- amorphous In-Ga-Zn oxide (In:Ga:Zn = 1:3:6), Ga atom (bonded to 5 O at 1.89 to 2.05 Å), defect-free, quenched sample 1: r2SCAN (remark: such values missed their lab check; a learned potential made the glass) C_Q(⁷¹Ga) 8.8 MHz, electric-field-gradient (EFG) asymmetry η 0.44
- amorphous Ga-Zn oxide (Ga:Zn = 5:1), Ga atom (bonded to 4 O; to 5 O without the defect; 2.20 Å from the defect) at an O vacancy holding one H (charge +1; as H on metal; the missing O was bonded to 3 Ga; nearest metals Ga at 1.7 Å, Ga at 1.8 Å, Ga at 2.2 Å, Ga at 3.5 Å and Ga at 3.5 Å): HSE06 on r2SCAN geometries (remark: such values missed their lab check; a learned potential made the glass) C_Q(⁷¹Ga) 25.5 MHz